Calculations on Na4FeAl3O8 in P1 with HSE06 yield a computed minimum vertical gap between the valence and conduction bands of 5.14 eV.
With HSE06, we obtain for NaAgCu2Se2 in P-3m1 a computed minimum vertical gap between the valence and conduction bands of 0.60 eV, a computed Eg^SOC of 0.46 eV and a computed spin-orbit-corrected direct band-gap energy of 0.57 eV.
Calculations on Ba2TiO3(TeO3) in R3 with HSE06 yield a computed minimum vertical gap between the valence and conduction bands of 3.94 eV, a computed Eg^SOC of 3.52 eV and a computed spin-orbit-corrected direct band-gap energy of 3.77 eV.
Calculations on ZnAlAsSe in R3m with HSE06 yield a computed minimum vertical gap between the valence and conduction bands of 2.42 eV, a computed Eg^SOC of 2.31 eV and a computed spin-orbit-corrected direct band-gap energy of 2.31 eV.
With HSE06, we obtain for the potassium bromide KBr7 in Cmcm a computed minimum vertical gap between the valence and conduction bands of 2.17 eV and a computed Eg^SOC of 2.11 eV.
Calculations on the sodium thallium manganese bromide NaTl2MnBr6 in P-1 with HSE06 yield a computed minimum vertical gap between the valence and conduction bands of 1.06 eV and a computed Eg^SOC of 0.99 eV.
Calculations on the lead gallium plutonium oxide PbGaPuO5 in C2/c with r2SCAN yield a computed minimum vertical gap between the valence and conduction bands of 1.10 eV and a computed Eg^SOC of 1.07 eV.
Calculations on the lithium dysprosium hafnium sulfide Li2Dy2HfS6 in C2/m with HSE06 (remark: 4f levels left out) yield a computed minimum vertical gap between the valence and conduction bands of 3.16 eV, a computed Eg^SOC of 2.65 eV and a computed spin-orbit-corrected direct band-gap energy of 3.14 eV.
With HSE06, we obtain for the rubidium lithium cadmium selenide RbLiCdSe2 in I-4m2 a computed minimum vertical gap between the valence and conduction bands of 2.47 eV and a computed Eg^SOC of 2.39 eV.
Calculations on C8H22N8NiO10 in P-1 with HSE06 yield a computed minimum vertical gap between the valence and conduction bands of 6.14 eV.
With HSE06, we obtain for Ba2B5O9(OH) in P21/c a computed minimum vertical gap between the valence and conduction bands of 6.60 eV and a computed Eg^SOC of 6.59 eV.
With HSE06, we obtain for CeBiCl6 in C2/m a computed minimum vertical gap between the valence and conduction bands of 4.27 eV.
With HSE06, we obtain for the cerium aluminum plutonium oxide CeAl2PuO6 in C2 a computed minimum vertical gap between the valence and conduction bands of 2.65 eV.
With HSE06, we obtain for C28H16N4O2S2 in P-1 a computed minimum vertical gap between the valence and conduction bands of 0.78 eV and a computed Eg^SOC of 0.75 eV.
Calculations on K3Ra2UO6 in C2/m with HSE06 yield a computed minimum vertical gap between the valence and conduction bands of 3.06 eV.
Calculations on the sodium calcium thulium fluoride NaCaTmF6 in P3 with HSE06 (remark: 4f levels left out) yield a computed minimum vertical gap between the valence and conduction bands of 9.94 eV.